Computed values

Task: estimate the r²SCAN result for Li-Hf co-doped wurtzite GaN with 4.17% Li and 8.33% Hf on the cation sites (stress-free, one quasi-random Ga42Hf4Li2N48 cell) (remark: the same calculation in r2SCAN+rVV10 missed its lab check).
Answer: ε_xx^∞ (x ⊥ c) 5.53 and ion-clamped dielectric constant parallel to c 5.70

Task: estimate the ωB97X-D3(BJ) result for the transition state of the gas-phase reaction HfCp2Cl2 + SiH(OSiH3)3 → Hf(Si(OSiH3)3)CpCl2 + CpH (singlet path; second reactant: a molecular model of a hydride; surface modeled: silica).
Answer: breaking hafnium–carbon bond distance 2.58 Å, Hf–C Mayer BO (bond being broken) 1.13, breaking hydrogen–silicon bond distance 2.09 Å, H–Si Mayer BO (bond being broken) 0.12, interatomic distance R(Hf-Si) of the incipient bond 2.74 Å and MBO(Hf···Si) for the bond being formed 0.78

Q: What does r²SCAN give for an In atom (bonded to 6 O; 3.88 Å from the defect) at an O vacancy holding one H (charge +1; as H on metal; the missing O was bonded to 1 In, 1 Ga and 1 Zn; nearest metals Zn at 2.0 Å, Ga at 2.0 Å, In at 2.5 Å, Ga at 2.7 Å and Ga at 3.1 Å) in am-InGaZnO4 (remark: such values missed their lab check, which had only other elements; a learned potential made the glass)?
A: The ¹¹⁵In nuclear quadrupole coupling constant (C_Q) is -98 MHz and the EFG tensor asymmetry is 0.59.

Task: estimate the LAK on r2SCAN geometries result for an O atom (bonded to 1 In, 1 Ga and 2 Zn; 3.46 Å from the defect) at an O vacancy (charge 0; the missing O was bonded to 2 Ga and 1 Zn; nearest metals Ga at 1.3 Å, Ga at 1.7 Å, Zn at 2.3 Å, Ga at 3.1 Å and Zn at 3.1 Å) in amorphous In-Ga-Zn oxide (In:Ga:Zn = 1:3:6) (remark: such values missed their lab check; a learned potential made the glass).
Answer: ¹⁷O quadrupole coupling constant (C_Q) -2.38 MHz

Task: estimate the B2GP-PLYP-D3(BJ)//ωB97X-D3(BJ) result for gaseous Mo(NtBu)2Me2 (name: bis(tert-butylimido)dimethylmolybdenum) (remark: not checked against measurements; spin-contaminated).
Answer: IP_vert 8.75 eV and adiabatic ionisation energy 8.12 eV

Task: estimate the PBEsol result for polar orthorhombic (Pca21) HfO2 with Ce on 6.25% of the cation sites ((001) film at 0% biaxial strain, one quasi-random Hf30Ce2O64 cell, uniform polarization reversal through the tetragonal structure) (remark: the same calculation in r2SCAN+rVV10 missed its lab check; real films switch at far lower fields).
Answer: forward intrinsic coercive field (maximum-slope estimate from the switching path) 15.3 MV/cm and theoretical intrinsic coercivity from the steepest slope of the polarization-reversal path, backward 14.8 MV/cm

Q: What does harmonic transition-state theory on RPBE//rev-vdW-DF2 give for chlorine transfer from adsorbed Al(CH3CH(CH2)CH3)Cl to the Al-terminated Al3Ta(110) surface leaving adsorbed Al(CH3CH(CH2)CH3) (remark: no saddle was found on the path)?
A: The log10(k_f/s⁻¹) at 200 °C is 9.1, the log10(k_f/s⁻¹) at 300 °C is 9.9 and the log10(k_f/s⁻¹) at 400 °C is 10.4.

Task: estimate the CCSD(T)//ωB97X-D3(BJ) result for the gas-phase dissociative electron attachment e⁻ + SiH3(vinyl) → SiH2(vinyl)⁻ + H (remark: not checked against measurements).
Answer: thermodynamic threshold (T = 0 K) 2.52 eV